Calculated properties

DD-PBE0 run on BaZrO3 (BZO) [I4/mcm] finished: calculated band gap E_g = 5.0 eV; vs experiment: BaZrO3 (cubic perovskite, Pm-3m): band gap = 5.33 eV
r2SCAN run on Nb4MoSi3C8 [P3m1], +0.8% biaxial strain in the (0001) plane finished: volume per atom = 13 Å³ per atom